At the r²SCAN level, a (111) slab of cubic palladium silver boride (Pd₆Ag₂B) [Fm3̄m, no. 225] (13.9 Å thick layer) shows a surface energy of 1.3 J/m2.
At the GGA-PBEsol level, WC-type ruthenium monoboride shows a density of states within about 0.4 eV of the Fermi level of 0.296 states/eV per atom.
At the HSE level, the (110) surface of Tl2Cu2SnSe4 [Fmm2] (8.0 Å film) shows a mean distance to the nearest neighbour of 2.579 Å, a distance between the film's outermost nuclei of 7.096 Å and a shortest distance between two atoms of 2.367 Å.
According to DFT-LDA, the (100) orthorhombic GaAlBAs₃ surface [Imm2, no. 44] (3.8 Å thick layer) has an ionization energy of 5.2 eV.
At the r²SCAN level, orthorhombic ZrTa₃Ga₂ intermetallic [Fmm2, no. 42] shows a volume of 17 Å³/atom.
At the rev-vdW-DF2 level, a 2D sheet of monoclinic WReS₂Se₂ [Cm, no. 8] (1 monolayer) (remark: doubtful) shows a work function of 4.5 eV.
At the PET-OMat-S+D3(BJ) (machine-learned potential) level, a substitutional arsenic impurity at the titanium site (AsTi) in LiNbO3-type magnesium titanate [R3c, no. 161] (site fraction 1/8) shows a substitution energy of 6.0 eV.
According to LDA (VWN), a (110) surface slab of Rh₈Pt intermetallic (approximately 11 Å thick, {100} in cubic notation, with gold replacing the outermost rhodium) has a density of states within about 0.2 eV of the Fermi level of 1.190 states/eV per atom.
According to HISS, a (0001) surface slab of Ru₄Co intermetallic (approximately 11 Å thick, {111} in cubic notation, with iridium replacing the outermost ruthenium) has a density of states within about 0.2 eV of the Fermi level of 0.474 states/eV per atom, a spin polarisation near the Fermi level of 4.64 % and a largest spin moment on one atom of 2.071 μB.
According to GGA-PBEsol, Fe substituting for Ga in chalcopyrite AgGaS2 [I-42d] (1 in 8) has a substitution energy of 1.4 eV.
At the HSE level, a (001) surface slab of germanium dioxide (~10 Å thick) shows an ionization energy of 8.8 eV.
According to r²SCAN, a substitutional lithium impurity at the gold site (LiAu) in δ-AuSn (site fraction 1/16) has a lattice constant a of 4.352 Å, a lattice constant c of 5.574 Å, a mean distance from the doped site to its 8 nearest neighbours of 2.823 Å and a change in volume per atom of -0.612 %.
At the GGA-PBEsol level, a neutral Al-on-P antisite in GaAlPAs [P3m1] (36-atom cell) (remark: doubtful) shows a largest spin moment on one atom of 0.018 μB.
At the MVS level, Sb substituting for P in FePdP [P4/nmm] (1 in 8) shows a density of states within about 0.4 eV of the Fermi level of 0.767 states/eV per atom, a spin polarisation near the Fermi level of -63.70 %, a net spin moment of the cell of 8.336 μB and a largest spin moment on one atom of 1.331 μB.
According to GGA-PBEsol, a (110) slab of monoclinic gadolinium copper sulfide (GdCuS₂) [P2₁/c, no. 14] (9.3 Å thick layer) has a mean distance to the nearest neighbour of 2.374 Å, a distance between the film's outermost nuclei of 9.218 Å and a shortest distance between two atoms of 2.201 Å.
According to BEEF-vdW, a neutral nitrogen vacancy (VN) in cobalt yellow (K₃CoN₆O₁₂) (44-atom host supercell, chemical potentials taken from the elemental phases) (remark: doubtful: it includes the strain energy of another functional's geometry) has a formation energy of 1.0 eV.
At the HSE level, a neutral niobium vacancy (VNb) (site 3 of 6) in orthorhombic Nb₁₄WPt intermetallic [Cmmm, no. 65] (32-atom host supercell, chemical potentials taken from the elemental phases) (remark: doubtful: it includes the strain energy of another functional's geometry) shows a formation energy of 3.6 eV.
According to GGA-PBEsol, tetragonal CrCoPt₂ intermetallic [P4/mmm, no. 123] (remark: doubtful) has a density of states within about 0.4 eV of the Fermi level of 1.067 states/eV per atom, a spin polarisation near the Fermi level of 77.07 % and a largest spin moment on one atom of 2.575 μB.
At the HSE level, tetragonal Ti₅AuIn₄ intermetallic [P4/mmm, no. 123] (remark: doubtful: it includes the strain energy of another functional's geometry) shows a formation energy of -0.2 eV/atom.
At the HISS level, a (110) slab of tetragonal Ti₄RhAg intermetallic [P4/mmm, no. 123] (4.2 Å thick layer) shows a density of states within about 0.2 eV of the Fermi level of 0.953 states/eV per atom.
At the r²SCAN+SOC level, the (001) FeB-type zirconium monogermanide surface (13.4 Å thick layer) shows a work function of 3.7 eV.
According to BEEF-vdW, a substitutional molybdenum impurity at the niobium site (MoNb) in hexagonal niobium telluride (Nb₃Te₄) [P6₃/m, no. 176] (site fraction 1/12) has a density of states within about 0.4 eV of the Fermi level of 0.447 states/eV per atom.
At the GGA-PBEsol level, tetragonal Zr₅TaIr₂ intermetallic [P4̄m2, no. 115] shows a calculated band gap of 0.0 eV.
At the r²SCAN+rVV10 level, a (112̄0) slab of rhombohedral magnesium yttrium cobalt oxide (MgY₂CoO₆) [R3̄, no. 148] (5.4 Å thick layer) shows an electron affinity of 5.3 eV.